First-principles data

| Formula | Space group | System | Theory | Remark | Specific surface energy [J/m2] | measured |
|---|---|---|---|---|---|---|
| YNi2B2C | I4/mmm | (100) surface, 7.0 Å film | RPBE | doubtful: it includes the strain energy of another functional's geometry | 1.95 | - |
| LiGa₃(111) slab | Pm3̄m | film thickness 9.3 Å | GGA-PBEsol | - | 0.63 | - |
| Co₉Cu(010) slab | Amm2 | film thickness 12.5 Å | MACE-MPA-0 (machine-learned potential) | - | 2.65 | - |
| Pt2Mo-type VNi₂(010) slab | Immm | film thickness 8.8 Å | GGA-PBEsol | - | 3.24 | - |
| omega-titanium(112̄0) slab | - | film thickness 9.1 Å | r²SCAN | doubtful: it includes the strain energy of another functional's geometry | 2.26 | Ti (P63/mmc): mean surface energy = 1.7 J/m² |
| ilmenite zinc tin trioxide(0001) slab | - | film thickness 19.1 Å | GGA-PBEsol | doubtful: it includes the strain energy of another functional's geometry | 0.50 | - |
| RuIr(001) slab | Pmmn | film thickness 4.7 Å | GGA-PBE | - | 3.50 | - |
| Sn₃SeTe₂(010) slab | C2/m | film thickness 13.1 Å | LDA | - | 0.38 | - |
| Na₂MnCl₄(010) slab | Pbam | film thickness 12.0 Å | GGA-PBE | - | 0.20 | - |
| ordered Hf₀.₅Zr₀.₅(112̄0) slab | P6̄m2 | film thickness 4.8 Å | GGA-PBE | - | 1.72 | - |
| PtPdTe₄(001) slab | P2₁/c | film thickness 10.0 Å | GGA-PBEsol | - | 0.43 | - |
| ordered MgS₀.₈Te₀.₂(112̄0) slab | R3̄m | film thickness 3.8 Å | GGA-PBEsol | - | 0.59 | - |
| ordered In₀.₅Al₀.₅N(112̄0) slab | P3m1 | film thickness 5.0 Å | PET-MAD-S 1.6 (machine-learned potential) | - | 1.68 | - |
| magnesium metasilicate(100) slab | C2/m | film thickness 5.2 Å | GGA-PBE | - | 0.88 | - |
| SrNi₂Ge₂(101) slab | I4/mmm | film thickness 11.5 Å | WC | doubtful: it includes the strain energy of another functional's geometry | 1.17 | - |
| RuCoSi₂(100) slab | P2₁ | film thickness 4.6 Å | GGA-PBE | - | 2.41 | - |
| aluminium nitride(101̄0) slab | - | film thickness 13.5 Å | GGA-PBEsol | doubtful: it includes the strain energy of another functional's geometry | 2.28 | - |
| yttrium dodecaboride(001) slab | Fm3̄m | film thickness 11.2 Å | r²SCAN | doubtful: it includes the strain energy of another functional's geometry | 3.91 | - |
| Ag₃In(112̄0) slab | P6̄m2 | film thickness 9.2 Å | GGA-PBE | - | 0.54 | - |
| SrAlSi(112̄0) slab | P6̄m2 | film thickness 4.2 Å | GGA-PBEsol | - | 1.04 | - |
| pyrite palladium diselenide(010) slab | - | film thickness 9.4 Å | GGA-PBE | doubtful: it includes the strain energy of another functional's geometry | 0.03 | - |
| HfMoN₂(112̄0) slab | P6̄m2 | film thickness 8.8 Å | GGA-PBEsol | - | 2.39 | - |
| W₂MoGeSi₅(010) slab | Cm | film thickness 4.5 Å | r²SCAN | doubtful: it includes the strain energy of another functional's geometry | 2.17 | - |
| ordered Hg₀.₄Zn₀.₆S(112̄0) slab | R3m | film thickness 3.9 Å | r²SCAN | - | 0.27 | - |